Ca3YAu4 [Im-3m] / r2SCAN / lattice constant a: 7.180 Å